{"formula": "orthorhombic ordered NbAs0.5P0.5", "sg": "#44", "case": "+2% (001) epitaxial strain, {001} in tetragonal indexing", "xc": "DFT (PBEsol)", "D(E) averaged from about 0.4 eV below to about 0.4 eV above EF [states/eV per atom]": 0.290}